crystal, method, energy from the start [eV]
"Si: the Si(001) surface with 4 O added, structure 8f2df3", DFT-r2SCAN, -3.17
"SiO2: α-quartz with 2 C and 1 N added, and 2 O removed, in charge state +1, structure d764ed", PBEsol, -6.18
"MgO: MgO with 1 C, 1 O and 3 H added, and 1 Mg removed, in charge state +1, structure af3451", PBEsol, 0.29
"GaN: GaN with 1 C, 1 Mg and 1 H added, and 2 Ga removed, in charge state +1, structure 476e0f", PBEsol, -2.02
"InAs: the InAs(110) surface with 1 O and 1 Si added, structure 1be252", PBEsol, -0.72
"TiN: the TiN(001) surface with 1 O and 2 H added, and 1 Ti removed, structure 0c7be3", PBEsol, -0.95
"SiC: 4H-SiC with 1 Al and 3 C added, and 3 Si removed, structure 951ac2", PBEsol, 0.05
"Ru: the Ru(0001) surface with 4 Cl added, structure c6bb0e", DFT-r2SCAN, -2.95
"In2O3: In2O3 with 3 O removed, in charge state +2, structure 3c99d5", PBEsol, 0.08
"Al2O3: the α-Al2O3(0001) surface with 2 Al and 2 F added, and 1 O removed, structure 4576d5", DFT-r2SCAN, -0.17
"HfO2: monoclinic HfO2 with 1 N and 1 Si added, and 1 O removed, in charge state +2, structure 3aeccf", PBEsol, 0.09
"C: diamond with 4 H added, in charge state −1, structure 2798c7", PBEsol, -6.03
"MoS2: monolayer MoS2 with 1 Cl, 1 N and 1 H added, and 1 S removed, structure f4a218", DFT-r2SCAN, -5.99
"ZrO2: monoclinic ZrO2 with 1 H added, in charge state +1, structure 5cbbff", PBEsol, -0.69
"Ge: germanium with 2 O added and 1 Ge removed, in charge state −2, structure 58caa9", DFT-r2SCAN, -0.43
"AlN: AlN with 2 Ge added, and 2 Al and 1 N removed, in charge state +1, structure 8d2099", PBEsol, -1.16
"InSe: monolayer InSe with 3 S added and 1 Se removed, structure 2ef9c7", DFT-r2SCAN, -2.62
"Cu: the Cu(111) surface with 1 Cu, 2 O and 1 S added, structure ee2a7a", PBEsol, -0.38
"InP: InP with 1 Be, 1 Mg and 2 H added, and 2 In removed, structure 5a214f", DFT-r2SCAN, -0.74